Task: estimate the r2SCAN result for MnFe3Ni in Fmm2.
Answer: net spin moment 2.3 μB/atom

Task: estimate the HSE06 result for a (1 0 0)-oriented Pb2CdSeTe2 surface in C2/m (film 13.0 angstroms in thickness).
Answer: EA 3.5 eV

Task: estimate the optB88-vdW result for a (1 1 0)-oriented Co2PtNi2Al5 surface in P4/mmm (film 8.0 angstroms in thickness).
Answer: electron work function 4.8 eV

Task: estimate the MACE-MPA-0 (machine-learned potential) result for the (010) surface of CuBiO2 in C2/m (5.4 Å film).
Answer: specific surface energy 0.4 J m-2